Calculated properties

HSE06 hybrid DFT predicts that a CaFe2Si2(101) slab in I4/mmm (7.2 Å thick film) (remark: doubtful: it includes the strain energy of another functional's geometry) has a surface energy per unit area of 1.5 J m-2.

DFT-LDA predicts that a CaRhNiSi2(100) slab in I-4m2 (7.9 Å thick film) (remark: doubtful: it includes the strain energy of another functional's geometry) has a surface energy per unit area of 1.7 J m-2.

HSE06 hybrid DFT predicts that Cr replacing Fe in edgarite (Nb3FeS6) in P6_322 (site fraction 1/4) has a total spin magnetic moment of the cell of 6.172 Bohr magnetons and a maximum atom-resolved spin moment of 3.037 Bohr magnetons.

GGA-PBEsol gives the (10-10) surface of Zr3FeAl3Si2 in P-62m (5.7 Å film) an electron work function of 3.7 eV.

N12 predicts that neutral O in an interstitial position in CsRbHgF6 in P3m1 (27-atom cell, μi = μi(pure element)) (remark: doubtful: it includes the strain energy of another functional's geometry) has a defect formation energy of 1.9 eV.

GGA-PBEsol predicts that a film with its surfaces parallel to the (10-10) planes of Hf2ZnC (thickness ≈ 8 Å, indices referred to the ordered cell) has an electron work function of 3.8 eV.

WC gives a (001) film of Pt4NiCu4 (about 7 Å thick (on the ordered crystal's own axes), with Ag for the outermost Cu) an electron work function of 4.9 eV.

optPBE-vdW predicts that a La3Pd2NiSn3(10-10) slab in P-62m (6.6 Å thick film) has an electron work function of 3.0 eV.

r2SCAN meta-GGA gives Ta10W in C2/m a theoretical electronic band gap of 0.0 eV.

GGA-PBEsol predicts that Cd replacing Ag in Au3Ag2In3 in P6_3/mcm (site fraction 1/8) has a near-Fermi-level density of states (DOS, window half-width ≈ 0.4 eV) of 0.286 states/eV per atom.

r²SCAN+D3(BJ)-ATM predicts that Pt substituting for Ta (13-fold site) in Ta2Se in P4/nmm (1 in 16) has a near-Fermi-level density of states (DOS, window half-width ≈ 0.4 eV) of 0.472 states/eV per atom.

r2SCAN meta-GGA predicts that a TaCo2In(110) slab in Fm-3m (8.6 Å thick film) has a theoretical electronic band gap of 0.0 eV.